Calculated properties

When Bi3SbS6 (#11) is calculated with r2SCAN+D4, the shear modulus is 15 GPa and the Young's modulus is 41 GPa.
We ran r²SCAN on the (110) WOsSi surface (#216) and found that its surface energy is 2.95 J/m².
We ran r2SCAN+rVV10 on K3Mn2H2Cl5 (#71) and found that its largest atomic moment is 3.82 μB, its magnetisation is 0.00 T and its lead of parallel spins over the best other order is -65 meV per magnetic atom.
When ordered Mg0.8Cd0.2Te (#8) is calculated with HSE06+D3, the theoretical least direct gap is 3.07 eV, the theoretical band gap with spin-orbit coupling is 2.79 eV, the density is 4.36 g/cm³ and the energy above competing phases is 56 meV/atom.
We ran r²SCAN on TaVB2 (Pbcm) and found that its shear modulus is 235 GPa and its Young's modulus is 555 GPa.
We ran HSE on YHfTaO6 (#33) and found that its volume is 12.4 Å³ per atom.
We ran r²SCAN on the neutral Sn vacancy (V_Sn) in Zr3Au4Sn4 (#121) (under tin-rich conditions) and found that its formation energy is 3.52 eV.
We ran RPBE on the (111) La2Pd6Cu surface (#225) and found that its adsorption energy of O by RPBE is 0.13 eV, its adsorption energy of CO by RPBE is -1.38 eV and its adsorption energy of O less that of CO by RPBE is 1.51 eV.